Simulation summary

* Sc4Au3Cu (P4/mmm), +0.75% equibiaxial strain in (001): r²SCAN density of states within about 0.2 eV of the Fermi level 0.644 states/eV per atom, mean in-plane stress, positive in tension 1.198 GPa
* Hf5Co (Cmmm), constrained to the Nb5Co lattice: r²SCAN density of states within about 0.2 eV of the Fermi level 0.859 states/eV per atom
* CuIn2Bi (R3m), external pressure of 1.5 GPa: HSE06 density of states within about 0.2 eV of the Fermi level 0.362 states/eV per atom, mean Fermi velocity 10.65 10⁵ m/s
* CoAu5 (P4/mmm), (001) plane strained biaxially by +1.5%, remaining dimensions unchanged: GGA-PBEsol density of states within about 0.2 eV of the Fermi level 0.740 states/eV per atom, spin polarisation near the Fermi level -64.07 %, largest spin moment on one atom 1.812 μB, magnetocrystalline anisotropy per volume (positive for an easy axis) 0.350 MJ/m³, orbital moment of the most magnetic element 0.065 μB, energy relative to the unstrained cell 8.049 meV/atom
* CuZnGa2 (Cmcm): GGA-PBEsol density of states within about 0.2 eV of the Fermi level 0.259 states/eV per atom, shear modulus (Hill average) 24.97 GPa, Young's modulus (Hill average) 68.50 GPa, Poisson's ratio (Hill average) 0.372, longitudinal speed of sound in a polycrystal 4.075 km/s, transverse speed of sound in a polycrystal 1.841 km/s
* CrPt4Ag3 (I4/mmm): BEEF-vdW density of states within about 0.2 eV of the Fermi level 0.581 states/eV per atom, spin polarisation near the Fermi level 20.09 %, largest spin moment on one atom 2.887 μB
* NiAgAl4 (P3m1): GGA-PBEsol (remark: doubtful) density of states within about 0.2 eV of the Fermi level 0.328 states/eV per atom
* V2PdCu (P4/mmm), +1.5% [001]/[110] shear strain: GGA-PBEsol density of states within about 0.2 eV of the Fermi level 0.979 states/eV per atom, mean Fermi velocity 3.123 10⁵ m/s, energy relative to the unstrained cell 1.127 meV/atom, shear stress 1.858 GPa
* inverse Heusler Ti2FeGa: r²SCAN density of states within about 0.2 eV of the Fermi level 1.642 states/eV per atom, mean Fermi velocity 1.545 10⁵ m/s
* Fe3Rh (Fm-3m): HSE06 density of states within about 0.2 eV of the Fermi level 0.236 states/eV per atom, spin polarisation near the Fermi level -43.09 %, largest spin moment on one atom 3.153 μB
* YFeC2 (Amm2): r²SCAN density of states within about 0.2 eV of the Fermi level 0.439 states/eV per atom, mean Fermi velocity 2.968 10⁵ m/s, spin polarisation near the Fermi level -46.60 %, largest spin moment on one atom 1.934 μB
* WNi4Al3 (I4/mmm): GGA-PBEsol density of states within about 0.2 eV of the Fermi level 0.525 states/eV per atom, shear modulus (Hill average) 59.28 GPa, Young's modulus (Hill average) 160.9 GPa, elastic constant C11 332.4 GPa, elastic constant C12 62.05 GPa, elastic constant C13 161.4 GPa
* LuFeC2 (P4/nmm): r²SCAN density of states within about 0.2 eV of the Fermi level 0.417 states/eV per atom, spin polarisation near the Fermi level -24.72 %, largest spin moment on one atom 2.200 μB
* Pt2Se3 (R-3m): r2SCAN+rVV10 density of states within about 0.2 eV of the Fermi level 0.485 states/eV per atom
* CaRh3Ge2 (P6/mmm), ε_[0001] = -1%, uniaxial: LDA (remark: doubtful: the k-mesh, or the interpolation on it, may be too coarse) density of states within about 0.2 eV of the Fermi level 0.319 states/eV per atom
* Ti (Im-3m): SCAN density of states within about 0.2 eV of the Fermi level 2.197 states/eV per atom, mean Fermi velocity 2.998 10⁵ m/s
* Ga4PAsSb2 (Cm): GGA-PBEsol (remark: doubtful: the k-mesh, or the interpolation on it, may be too coarse) density of states within about 0.2 eV of the Fermi level 0.032 states/eV per atom
* AgO2F (C222_1): r2SCAN+D3(BJ) density of states within about 0.2 eV of the Fermi level 0.143 states/eV per atom
* Nb3In (Pm-3n), +0.75% uniaxial strain along [110]: r²SCAN density of states within about 0.2 eV of the Fermi level 1.444 states/eV per atom, energy relative to the unstrained cell -0.265 meV/atom, uniaxial stress, positive in tension -0.762 GPa
* V2MoTiN4 (P-6m2), on the lattice of V2MoCrN4: r2SCAN+rVV10 density of states within about 0.2 eV of the Fermi level 0.516 states/eV per atom
* YCrPt6 (P4/mmm): r²SCAN density of states within about 0.2 eV of the Fermi level 1.076 states/eV per atom, spin polarisation near the Fermi level 40.20 %, largest spin moment on one atom 3.292 μB, orbital moment of the most magnetic element 0.095 μB
* CrB-type CuZr: LDA density of states within about 0.2 eV of the Fermi level 0.960 states/eV per atom, mean Fermi velocity 2.369 10⁵ m/s
* Sr2Au6Sn (C2/m): SOGGA11 (remark: doubtful: it relaxed to a cell whose proportions differ from the given one's by over 8%) density of states within about 0.2 eV of the Fermi level 0.361 states/eV per atom
* La3SnC2 (I4/mmm): SOGGA11 density of states within about 0.2 eV of the Fermi level 0.344 states/eV per atom